NbAu2 [P6/mmm], Ge substituting for Au, 1 in 18
functional: vdW-DF2
remark: doubtful: it includes the strain energy of another functional's geometry
substitution energy E_sub: 1.01 eV

Ga8PAs7 [Cm], Si incorporated on the Ga sublattice (Si_Ga) (site 2 of 8), 1/16 substitution
functional: r²SCAN
remark: doubtful
substitution energy E_sub: 1.62 eV

PdZnIn4 [P4/mmm], Tl substituting for In, 1 in 16
functional: HSE
remark: doubtful: it includes the strain energy of another functional's geometry
substitution energy E_sub: 0.45 eV

SiGe [R3], As incorporated on the Ge sublattice (As_Ge) (next to 2 Ge and 2 Si), 1/16 substitution
functional: optB88-vdW
remark: doubtful: it includes the strain energy of another functional's geometry
substitution energy E_sub: 0.16 eV

ZrGe [Pnma], Hf incorporated on the Zr sublattice (Hf_Zr), 1/16 substitution
functional: r²SCAN
substitution energy E_sub: 0.39 eV

CsCuBi2S4 [P21/m], Te incorporated on the S sublattice (Te_S) (next to 4 Bi), 1/16 substitution
functional: SG4
remark: doubtful: it includes the strain energy of another functional's geometry
substitution energy E_sub: 0.68 eV

fergusonite GdNbO4, Eu incorporated on the Gd sublattice (Eu_Gd), 1/4 substitution
functional: GGA-PBEsol
substitution energy E_sub: 1.53 eV

Ga2Al3N3P2 [R3m], S incorporated on the P sublattice (S_P) (next to 1 Al and 3 Ga), 1/8 substitution
functional: LDA
remark: doubtful: it includes the strain energy of another functional's geometry
substitution energy E_sub: -1.05 eV

Cd3HgTe4 [Amm2], In incorporated on the Hg sublattice (In_Hg), 1/4 substitution
functional: r²SCAN
remark: doubtful
substitution energy E_sub: -0.04 eV

YZrAs [P4/nmm], P incorporated on the As sublattice (P_As), 1/8 substitution
functional: GGA-PBEsol
substitution energy E_sub: -0.19 eV

In4GaAl2P7 [Imm2], S incorporated on the P sublattice (S_P) (site 3 of 7), 1/14 substitution
functional: r²SCAN
substitution energy E_sub: 0.46 eV

AgCd2InSe4 [I-42m], Zn incorporated on the Ag sublattice (Zn_Ag), 1/4 substitution
functional: HSE
substitution energy E_sub: 0.18 eV